First-principles data

At the DFT (LDA) level, a Va_Mg[0] center (site 1 of 4) in Mg9In2Al (space group P4/mmm, #123) (48-atom supercell, referenced to the pure elements) (remark: doubtful: it includes the strain energy of another functional's geometry) shows a defect formation enthalpy ΔHf of 0.9 eV.
According to AM05, a Va_Sb[0] center (site 5 of 7) in InGa6Sb7 (space group P1, #1) (28-atom supercell, referenced to the pure elements) (remark: doubtful: it includes the strain energy of another functional's geometry) has a defect formation enthalpy ΔHf of 2.8 eV.
According to hybrid DFT (HSE06), a neutral Te-on-Se antisite in Bi3Te2Se (space group P-3m1) (36-atom cell, from the pure elements) (remark: doubtful: it includes the strain energy of another functional's geometry) has a defect formation enthalpy ΔHf of 0.4 eV.
According to DFT (LDA), a neutral Ta-on-W antisite (site 1 of 2) in TaW4N5 (space group Cm) (30-atom cell, from the pure elements) (remark: doubtful: it includes the strain energy of another functional's geometry) has a defect formation enthalpy ΔHf of -2.3 eV.
According to DFT (r2SCAN), a Va_Hg[0] center in a sheet of HgI2 (24-atom host supercell, Hg-rich regime) has a defect formation enthalpy ΔHf of 1.6 eV.
At the DFT (r2SCAN) level, a Va_Ca[0] center (12-fold site) in Ca5Ag (space group C2/m, #12) (36-atom host supercell, Ca-rich regime) shows a defect formation enthalpy ΔHf of 1.1 eV.
At the DFT (r2SCAN) level, a Ge_Rh[0] center (site 2 of 3) in Sr2MgRh4Ge3 (space group P-4m2, #115) (30-atom supercell, referenced to the pure elements) shows a defect formation enthalpy ΔHf of 2.0 eV.
At the PET-OMat-S (machine-learned potential) level, a Va_N[0] center (site 4 of 7) in Ga6Al2N7P (space group P3m1, #156) (48-atom supercell, referenced to the pure elements) shows a defect formation enthalpy ΔHf of 3.1 eV.
At the DFT (PBEsol) level, a Se_S[0] center (site 8 of 8) in ordered HfS1.6Se0.4 (space group P3m1, #156) (45-atom supercell, referenced to the pure elements) (remark: doubtful: it includes the strain energy of another functional's geometry) shows a defect formation enthalpy ΔHf of 0.5 eV.
At the r²SCAN+SOC level, a Va_S[0] center (next to 2 Mo and 1 Ti) in Ti2WMoS8 (space group Pmm2, #25) (24-atom supercell, referenced to the pure elements) (remark: doubtful: it includes the strain energy of another functional's geometry) shows a defect formation enthalpy ΔHf of 2.1 eV.
According to DFT (r2SCAN), a H_i[0] center in CsKSeF6 (space group P312, #149) (27-atom supercell, referenced to the pure elements) (remark: doubtful) has a defect formation enthalpy ΔHf of 2.3 eV.
According to r²SCAN+rVV10, a C_i[0] center in Co8Ge (space group I4/mmm, #139) (27-atom host supercell, Ge-rich regime) has a defect formation enthalpy ΔHf of 1.3 eV.